Calculated properties

Calculations on Cs2HgAsI6 in Fm-3m with r²SCAN+rVV10 yield a magnetization M of 0.00 μB per atom.
Calculations on SrNiSn<sub>3</sub> in I4mm with r²SCAN yield a magnetization M of 0.00 μB per atom.
Calculations on AcAlO<sub>3</sub> in Pm-3m with r²SCAN yield a magnetization M of 0.00 μB per atom.
Calculations on chalcopyrite CuGaTe<sub>2</sub> in I-42d with r²SCAN yield a magnetization M of 0.00 μB per atom.
With r²SCAN, we obtain for PdO2 in P42/mnm (remark: the magnetic order is undecided) a magnetization M of 0.05 μB per atom.
Calculations on Li<sub>2</sub>(OH)I in Pnma with HSE06+D3 yield a magnetization M of 0.00 μB per atom.
With r²SCAN+rVV10, we obtain for RbCuO in I4/mmm a magnetization M of 0.00 μB per atom.
Calculations on double perovskite LiLa<sub>2</sub>NbO<sub>6</sub> with r²SCAN+U yield a magnetization M of 0.00 μB per atom.
With HSEsol, we obtain for Na<sub>2</sub>CdSnS<sub>4</sub> in I-4 a magnetization M of 0.00 μB per atom.
With r²SCAN, we obtain for LiCaAl<sub>3</sub>N<sub>4</sub> in I4<sub>1</sub>/a a magnetization M of 0.00 μB per atom.
Calculations on Bi2MgSnO6 in R3 with r²SCANh yield a magnetization M of 0.00 μB per atom.
With r²SCAN, we obtain for BaNb<sub>5</sub>O<sub>8</sub> in P4/m a magnetization M of 0.00 μB per atom.
Calculations on CsAsCl4 in Pbcm with r²SCAN yield a magnetization M of 0.00 μB per atom.
With r²SCAN, we obtain for Th<sub>4</sub>ZnGa<sub>3</sub> in Amm2 (remark: the magnetic order is undecided) a magnetization M of 0.00 μB per atom.
With r²SCAN+rVV10, we obtain for KTlSiSe<sub>3</sub> in C2/m a magnetization M of 0.00 μB per atom.
With r²SCAN, we obtain for CuRuO<sub>4</sub> in Cmmm a magnetization M of 0.00 μB per atom.
Calculations on Li<sub>3</sub>Co<sub>2</sub>GaO<sub>6</sub> in C2/m with r²SCAN+U yield a magnetization M of 0.00 μB per atom.
Calculations on NdBi<sub>2</sub>O<sub>4</sub>Cl in P4/mmm with r²SCAN (remark: 4f moments left out) yield a magnetization M of 0.00 μB per atom.
With GGA-PBEsol, we obtain for Tc<sub>2</sub>Al in I4/mmm a magnetization M of 0.00 μB per atom.
With r²SCAN+rVV10, we obtain for BaZnOS in Cmcm a magnetization M of 0.00 μB per atom.
With r²SCANh, we obtain for tetragonal SrMoO<sub>4</sub> a magnetization M of 0.00 μB per atom.
With r²SCAN, we obtain for LiErSn in P6<sub>3</sub>mc (remark: 4f moments left out) a magnetization M of 0.00 μB per atom.
Calculations on BaGa<sub>2</sub>Se<sub>4</sub> in Cccm with r²SCAN+rVV10 yield a magnetization M of 0.00 μB per atom.
With r²SCAN+rVV10, we obtain for La<sub>3</sub>P<sub>2</sub>S in Immm a magnetization M of 0.00 μB per atom.
With r²SCAN, we obtain for W<sub>2</sub>MnB<sub>2</sub> in P4/mbm a magnetization M of 0.00 μB per atom.
Calculations on MnP-type CrP in Pnma with DFT-LDA yield a magnetization M of 0.00 μB per atom.
Calculations on La3ScIn4 in P4/mmm with r²SCAN yield a magnetization M of 0.00 μB per atom.
Calculations on SrAgP in P6<sub>3</sub>/mmc with r²SCAN yield a magnetization M of 0.00 μB per atom.
With r²SCAN, we obtain for Sc<sub>2</sub>Os<sub>12</sub>P<sub>7</sub> in P-6 a magnetization M of 0.00 μB per atom.
With r²SCAN, we obtain for Fe<sub>2</sub>Ni<sub>5</sub> in C2/c a magnetization M of 1.37 μB per atom.
With r²SCAN, we obtain for Ga2Se5 in C2/c a magnetization M of 0.00 μB per atom.
Calculations on Ru<sub>4</sub>Rh<sub>5</sub> in R-3m with r²SCAN yield a magnetization M of 0.00 μB per atom.